DFT results

According to DD-RSH-CAM with spin-orbit coupling, Ag3PSe4 (Pmn21) has a calculated E_g^dir − E_g (DD-RSH-CAM) of 0.13 eV.
At the DD-RSH-CAM with spin-orbit coupling level, La1 S3 Sb1 (P2_1/c, #14) shows a calculated E_g^dir − E_g (DD-RSH-CAM) of 0.25 eV.
At the DD-RSH-CAM with spin-orbit coupling level, Be1 Ca1 O5 Y2 (Pna2_1, #33) shows a calculated E_g^dir − E_g (DD-RSH-CAM) of 0.00 eV.
According to DD-RSH-CAM with spin-orbit coupling, Ba1 K2 O2 (P-3m1, #164) has a calculated E_g^dir − E_g (DD-RSH-CAM) of 0.43 eV.